First-principles data

Formula & Case & Method & Remark & Transition level above valence band of 4H-SiC (+3/+2) [eV] \\
\hline
C_Si + H near the 4H-SiC/SiO$_{2}$ interface (polar faces) & 1.4 Å into the 4H-SiC from interface 2, the C face, (000-1), of 4H-SiC against SiO2 & HSE06 hybrid DFT & one site in one model; a metastable level; includes a wider rearrangement of the stack; its depth differs with its charge; this method missed its lab check & 1.14 \\